DFT results

Compound	Space group	Case	Functional	Remark	Result
NaHgSe(010) slab	No. 12	8.0 Å thin film	PET-OMat-S (machine-learned potential)	-	surface energy 0.17 J/m²
BaPtGe	No. 198	K atom occupying a Ba lattice site, 12.5% K doping	r²SCAN	-	lattice constant a 6.786 Å; mean distance from the doped site to its 20 nearest neighbours 3.801 Å; change in volume per atom -0.217 %
YSc$_2$Sb$_3$	No. 139	-	r²SCAN	-	density of states within about 0.2 eV of the Fermi level 0.130 states/eV per atom
Ni2Ge3O8	C2/m	(110) surface, 9.8 Å film	r²SCAN+rVV10	-	electron affinity 4.82 eV
NaMn3O6	C2/m	(100) surface, 9.4 Å film	LDA+U	-	magnetic moment 1.00 μB per atom
BaCuO2	P3121	neutral Ba vacancy, 36-atom cell	HSE	-	density of states within about 0.4 eV of the Fermi level 0.254 states/eV per atom
Mg$_4$Au$_6$InHg	No. 10	-	GAM	-	volume 19.6 Å³ per atom
In$_7$P$_6$As	No. 160	Ge atom occupying an In lattice site (site 2 of 7), 1 in every 21 substituted	r²SCAN	doubtful	substitution energy 1.49 eV
MgS$_2$(110) slab	No. 205	8.6 Å thin film	HSE	-	computed band gap 2.98 eV
CrPd$_{14}$Te	No. 123	-	HSE	-	density of states within about 0.4 eV of the Fermi level 0.697 states/eV per atom; spin polarisation near the Fermi level 40.93 %; largest spin moment on one atom 3.686 μB
NbTi5O12	C2/m	-	r²SCAN+D3(BJ)	-	density of states within about 0.4 eV of the Fermi level 0.453 states/eV per atom
WReSe$_4$	-	two-dimensional crystal	TASK	-	work function 4.11 eV
Ga$_2$ScIn$_3$N$_6$	No. 1	-	r²SCAN	-	volume 14.0 Å³ per atom
Ba$_2$MgP$_2$	No. 36	-	DD-r²SCANH	-	computed widest gap near the Fermi level 1.839 eV; computed gap between filled and empty levels 1.839 eV
Mg$_4$HfAg$_5$	No. 123	-	r²SCAN+SOC	doubtful: it includes the strain energy of another functional's geometry	formation energy -0.15 eV per atom
MgPbF$_6$(11$\bar{2}$0) slab	No. 148	10.6 Å thin film	r²SCAN	-	ionization energy 9.67 eV